First-principles data

When FrH [Pm-3m] is calculated with DD-r²SCANH with spin-orbit coupling, the computed bandgap is 4.40 eV. We ran r²SCAN on a (0 0 1) slab of Ga$_6$Rh [C2/c] (remark: perhaps lowered by a distortion) and found that its specific surface energy is 0.68 J/m². We ran HSE06 on AuPtAgO$_4$ [P2/m] and found that its computed bandgap is 0.68 eV. We ran r²SCAN+rVV10 on KTiO(NO3)3 [P21] and found that its mean atomic volume is 13.1 Å³/atom.